hybrid DFT (HSE06) run on MnAl10Au2 (space group C2/m), far pair finished: density of states within about 0.4 eV of the Fermi level = 0.308 states/eV per atom, spin polarisation near the Fermi level = -22.57 %, net spin moment of the cell = 2.736 μB, largest spin moment on one atom = 3.388 μB
SCAN+rVV10 run on Li3NpO4 (space group Fmmm), Ag substituting for Li (site 1 of 3), 1 in 12 finished: net spin moment of the cell = 8 μB, largest spin moment on one atom = 2.216 μB
r2SCAN+rVV10 run on Sr2FeReO6 (space group I4/m), (100) surface, 11.0 Å film (remark: doubtful: the gap is so narrow that the bands may be crossed or inverted) finished: theoretical band gap = 0.03 eV
hybrid DFT (HSE06) run on KLi₂LuSb₂ (space group P-3m1), (11-20) face, film 4.6 angstroms in thickness finished: electron affinity = 2.47 eV
DFT (r2SCAN) run on PNO (space group Cc), fluorine replacing oxygen, substitution level 1/12 finished: substitution energy = 1.99 eV
hybrid DFT (HSE06) run on CrPd₆In (space group P4/mmm) finished: density of states within about 0.4 eV of the Fermi level = 0.530 states/eV per atom, largest spin moment on one atom = 3.530 μB
r2SCAN+D3(BJ)-ATM run on MgSc₂SnN₄ (space group Pmm2), neutral missing scandium atom (site 2 of 2), relative to the pure elements, supercell of 32 atoms finished: defect formation energy = 10.50 eV
SevenNet-0 (machine-learned potential) run on cesium hexafluoroiodate(V) (CsIF₆) (space group R-3), chlorine replacing fluorine, substitution level 1/18 finished: substitution energy = 0.54 eV
HISS+SOC run on Cd3S2Te (space group Imm2), (100) surface, 4.3 Å film finished: ionization energy = 6.57 eV
HSE03 run on Pb₃SnS₄ (space group C2/m) finished: theoretical smallest direct gap = 0.408 eV
hybrid DFT (HSE06) run on Ba₂SeH₂ (space group P-3m1), (10-11) face, film 10.4 angstroms in thickness finished: ionization energy = 3.47 eV
MACE-MPA-0 (machine-learned potential) run on Ta₂Mn (space group I4/mmm), (001) face, film 14.5 angstroms in thickness finished: surface energy = 2.54 J/m2
PET-OMat-S (machine-learned potential) run on Pd₈AgZn₂ (space group Immm) finished: shear modulus (Hill average) = 38.02 GPa, Young's modulus (Hill average) = 104.3 GPa, Poisson's ratio (Hill average) = 0.372, longitudinal speed of sound in a polycrystal = 4.217 km/s, transverse speed of sound in a polycrystal = 1.906 km/s, elastic Debye temperature = 255.4 K
DFT (r2SCAN) run on In2GaTe2Se (space group C2), Cl substituting for Se, 1 in 5 finished: lattice constant a = 7.509 Å, lattice constant b = 12.67 Å, lattice constant c = 4.245 Å, mean distance from the doped site to its 6 nearest neighbours = 3.155 Å, change in volume per atom = 2.178 %
DFT (r2SCAN) run on Ca3Cu2O5 (space group Immm), F substituting for O (site 3 of 3), 20% F finished: lattice constant a = 3.290 Å, lattice constant b = 3.692 Å, lattice constant c = 20.68 Å, mean distance from the doped site to its 2 nearest neighbours = 2.150 Å, change in volume per atom = 3.930 %
PBEsol+DMFT run on γ2-Cr₅Al₈, tin replacing aluminum (next to 9 Al and 3 Cr), substitution level 1/16 finished: largest lasting moment of a d shell in the paramagnet = 0.902 μB, largest instantaneous moment of a d shell = 2.215 μB
DFT (r2SCAN) run on Sr₃Au₄Al₂ (space group C2/m) finished: volume = 25.0 Å³/atom
hybrid DFT (HSE06) run on Hf₂FeCu (space group P4/mmm), (110) face, film 6.6 angstroms in thickness finished: net moment = 0.12 μB/atom
PET-OMat-S (machine-learned potential) run on BaIn₂Te₄ (space group P4/nbm) finished: elastic constant C44 = 9.04 GPa, Poisson's ratio (Hill average) = 0.271, longitudinal speed of sound in a polycrystal = 2.444 km/s, transverse speed of sound in a polycrystal = 1.370 km/s, elastic Debye temperature = 133.3 K
DFT-PBEsol run on BaIrGa2 (space group R-3m), (10-10) surface, 12.3 Å film finished: density of states within about 0.2 eV of the Fermi level = 0.608 states/eV per atom
DFT-PBEsol run on Li₂PbSnS₂Se₂ (space group P2) finished: energy of formation = -0.77 eV/atom
BEEF-vdW run on Ni₂AuAgSn₄ (space group C2/m) finished: density of states within about 0.4 eV of the Fermi level = 0.498 states/eV per atom
DFT (r2SCAN) run on W₃TaNb₂Pt₆ (space group C2/m) finished: volume = 15.7 Å³/atom
DFT-PBEsol run on cerium(III) sulfide (Ce₂S₃) (space group Pnma), (001) face, film 7.6 angstroms in thickness finished: surface energy = 1.13 J/m2